Simulation summary

| compound | symmetry | method | density of electronic states at εF [per eV per atom] |
|---|---|---|---|
| GdThTe4 | #44 | r2SCAN+rVV10 | 0.18 |
| Sr3Ca5Mn7FeO24 | #8 | r2SCAN+U | 0.039 |
| CaEu2IrO6 | P21/c | r2SCAN | 0.70 |
| Bi3O3S | R-3 | r2SCAN | 0.25 |
| La2Pd4Zn3Ge | P-4m2 | r2SCAN | 0.49 |
| W2N3 | P31 | r2SCAN | 0.028 |
| Sc4Ta2Ga3N3 | C2/c | r2SCAN | 0.23 |
| NiCu3 | #62 | r2SCAN | 0.48 |
| Pd6ZnAl5 | #71 | r2SCAN | 0.30 |
| La2IrTe | R-3m | r2SCAN+rVV10 | 0.62 |
| SrPd5Si3 | #63 | r2SCAN | 0.36 |
| Sc2Pt4GeSi | #38 | r2SCAN | 0.27 |
| BaCu4O4 | #125 | r2SCAN+U | 0.34 |
| Sr11Bi10 | #139 | r2SCAN+rVV10 | 0.23 |
| BaSrFe2O6 | #123 | r2SCAN+U | 0.14 |
| TiTa2Fe8Al | #156 | r2SCAN | 0.64 |
| CrMnCoGa | #216 | r2SCAN | 0.35 |
| Sm3Pt7Sb4 | #12 | r2SCAN | 0.44 |
| Zr3RhPd2Zn3 | P-62m | r2SCAN | 0.64 |
| NbV2Mo3 | P4/mmm | r2SCAN | 0.64 |
| iron triantimonide skutterudite | - | r2SCAN | 0.16 |
| Ti2Ir3Al | #65 | r2SCAN | 0.86 |
| Zr2Co3Ge2 | #160 | r2SCAN | 0.59 |
| HfZrRh2Cu2In2 | P-4m2 | r2SCAN | 0.60 |